one Mn adatom on strained Cu(110) (ε<sub>xx</sub> = ε<sub>yy</sub> = +1.5%)
functional: r2SCAN+rVV10
d<sub>min</sub>(adatom–Cu) at the lowest-energy adsorption site: 2.46 Å
height h at the preferred adsorption site, above the top atom of the clean surface: 1.27 Å
Bader charge at the lowest-energy site: 0.59 e
abs(μ<sub>spin</sub>) on the adatom (Hirshfeld, lowest site): 4.67 Bohr magnetons